First-principles data

At the transition-state theory on r2SCAN+rVV10 level, bis(tert-butylimido)bis(dimethylamido)molybdenum adsorbed on a full inhibitor layer of aniline (bound by aniline → C6H6N* + ½ H2; 4.5 per nm²), less one molecule per cell, on clean TiN(100) (1.78 nm² supercell) (remark: not checked against measurements; with estimated vibrations) shows a log10 of the rate constant for non-dissociative desorption in s⁻¹ at 150 °C of 12.3. According to transition-state theory on r2SCAN+rVV10, HfI4 adsorbed on a full inhibitor layer of bis(dimethylamino)dimethylsilane (bound by SiMe2(NMe2)2 → SiC4H12N* + C2H6N*; 1.3 per nm²) on bare W(110) (1.48 nm² cell) (remark: not checked against measurements; it binds more strongly between the inhibitors; with estimated vibrations) has a log10 of the rate constant for non-dissociative desorption in s⁻¹ at 150 °C of 12.2.